First-principles data

monoclinic V3S5Se in Cm
functional: r2SCAN+rVV10
lowest optical phonon at the zone centre (negative if imaginary): 83.12 cm⁻¹

tetragonal Ca2MgNAs in P4/mmm
functional: DFT-LDA
lowest optical phonon at the zone centre (negative if imaginary): 60.15 cm⁻¹

monoclinic Pb2ZnO2I2 in C2/m
functional: DFT-LDA
lowest optical phonon at the zone centre (negative if imaginary): 55.66 cm⁻¹

tetragonal YInN2 in I4_1/amd
functional: DFT (PBEsol)
lowest optical phonon at the zone centre (negative if imaginary): 119.2 cm⁻¹
mean electronic relative permittivity: 9.383
mean linear thermal expansion coefficient at 300 K: 9.920 10⁻⁶/K
thermal expansion coefficient across the c axis at 300 K: 11.37 10⁻⁶/K
thermal expansion coefficient along the c axis at 300 K: 7.019 10⁻⁶/K
mean Grüneisen parameter at 300 K: 1.936

tetragonal MoNiCu2 in P4mm
functional: HISS
lowest optical phonon at the zone centre (negative if imaginary): 128.8 cm⁻¹

double perovskite Sr2AlNbO6, +1.6% uniaxial deformation along [110], cell otherwise fixed
functional: r2SCAN meta-GGA
lowest optical phonon at the zone centre (negative if imaginary): 32.45 cm⁻¹
mean electronic relative permittivity: 4.237
long-wavelength refractive index (mean over directions): 2.058

Hf3NbCN3 in Pm-3m
functional: DFT (PBEsol)
lowest optical phonon at the zone centre (negative if imaginary): 145.3 cm⁻¹

C15 TaV2, (111) in-plane biaxial strain of +0.8%
functional: HISS
lowest optical phonon at the zone centre (negative if imaginary): -43.60 cm⁻¹

trigonal Fe2CoIr6 in P-31m, (0001) in-plane biaxial strain of +1.5%
functional: PET-OMat-S (machine-learned potential)
lowest optical phonon at the zone centre (negative if imaginary): 83.20 cm⁻¹

orthorhombic CsPbBr3 in Pnma
functional: DFT (PBEsol)
lowest optical phonon at the zone centre (negative if imaginary): 18.68 cm⁻¹

cubic LiNbPtZn in F-43m
functional: LC-ωPBE
lowest optical phonon at the zone centre (negative if imaginary): 203.3 cm⁻¹

Pb2Nb2O7 in C2/m
functional: DFT (PBEsol)
lowest optical phonon at the zone centre (negative if imaginary): -66.94 cm⁻¹
mean electronic relative permittivity: 5.686
long-wavelength refractive index (mean over directions): 2.385

tetragonal Ba3PtO4 in I4/mmm
functional: DFT (PBEsol)
lowest optical phonon at the zone centre (negative if imaginary): 12.16 cm⁻¹

monoclinic Ge2BiSbTe5 in Cm
functional: r2SCAN meta-GGA
lowest optical phonon at the zone centre (negative if imaginary): -57.70 cm⁻¹

trigonal Ga2BP3 in P3m1, (0001) in-plane biaxial strain of -0.75%
functional: DFT (PBEsol)
lowest optical phonon at the zone centre (negative if imaginary): 74.35 cm⁻¹
mean lattice thermal conductivity at 300 K: 34.12 W/(m K)
lattice thermal conductivity across the c axis at 300 K: 33.90 W/(m K)
lattice thermal conductivity along the c axis at 300 K: 34.55 W/(m K)
mean lattice thermal conductivity at 300 K with a single isotope of each element: 35.97 W/(m K)

monoclinic Cu2ZnIn2Se3S2 in Cm
functional: PET-OMAD-S (machine-learned potential)
lowest optical phonon at the zone centre (negative if imaginary): 39.60 cm⁻¹